DFT results

Task: estimate the HSE06-D3(BJ)//r2SCAN+rVV10 with a ωB97M-V cluster correction result for the etch step (*N)3Si(NH2) + HF(g) + HF(g) → (*N)3SiF + HF(g) + NH3(g) (HF replacing NH2, with a second HF as the proton's relay) on β-Si3N4(10-10) with a mixed termination of 4.5 NH2 nm⁻² and 4.5 NH nm⁻² (1.32 nm² slab model) (remark: not checked against measurements; a proton is already shared or passed in the adsorbed state).
Answer: total binding energy of the two coadsorbed reactants relative to the free molecules and surface (negative if bound) -1.74 eV

Task: estimate the HSE06-D3(BJ)//r2SCAN+rVV10 result for the etch step (*Ge)SiH2(OH) + HF(g) + H2O(g) → *GeH + H2O(g) + SiH2F(OH)(g) (HF breaking the last Si-Ge back bond, with H2O as the proton's relay) on H/Ge(111) at a coverage of one H on every top-layer Ge atom (1.25 nm² slab model) (remark: not checked against measurements).
Answer: total binding energy of the two coadsorbed reactants relative to the free molecules and surface (negative if bound) -0.91 eV, E(separated products) − E(separated reactants) -0.87 eV, E(adsorbed products) − E(separated reactants) -1.37 eV and combined desorption energy of the two volatile products 0.50 eV

Task: estimate the r2SCAN+rVV10 result for the etch step (*O)3Si(OCH3) + HF(g) + HF(g) → (*O)3SiF + CH3OH(g) + HF(g) (HF replacing OCH3, with a second HF as the proton's relay) on α-cristobalite SiO2(101) surface with 4.9 OCH3 groups per nm² (1.63 nm² slab model) (remark: not checked against measurements).
Answer: total binding energy of the two coadsorbed reactants relative to the free molecules and surface (negative if bound) -1.06 eV, E(separated products) − E(separated reactants) -0.29 eV, E(adsorbed products) − E(separated reactants) -1.45 eV and combined desorption energy of the two volatile products 1.16 eV

Q: What does HSE06-D3(BJ)//r2SCAN+rVV10 with a ωB97M-V cluster correction give for the etch step (*Si)(*SiH)Si(OH)2 + H2O(g) + NH3(g) → (*SiH)Si(OH)3 + *SiH + NH3(g) (H2O breaking the Si-Si back bond, with NH3 as the proton's relay; once the site has reacted with 1 H2O) on H/Si(110) at a coverage of one H on every top-layer Si atom (1.25 nm² slab model) (remark: not checked against measurements)?
A: The total binding energy of the two coadsorbed reactants relative to the free molecules and surface (negative if bound) is -0.90 eV, the E(separated products) − E(separated reactants) is -1.60 eV, the E(adsorbed products) − E(separated reactants) is -1.71 eV and the desorption energy of the gas-phase product is 0.11 eV.

Q: What does r2SCAN+rVV10 give for the etch step *Ga + *NH2 + HF(g) + NH3(g) → *Ga-F + NH3(g) + NH3(g) (HF turning NH2 into NH3, with NH3 as the proton's relay) on GaN(0001), with NH2 on three in four of the top Ga atoms and NH3 on the rest (1.05 nm² cell) (remark: not checked against measurements; the polar slab has an unscreened field)?
A: The total binding energy of the two co-adsorbed molecules before reaction (negative if bound) is -1.13 eV, the E_rxn, isolated reactants to isolated products is -1.29 eV, the ΔE (separated reactants → separated products, best site) is -1.29 eV and the reaction energy to the adsorbed products, referenced to the separated reactants, excluding desorption is -0.59 eV.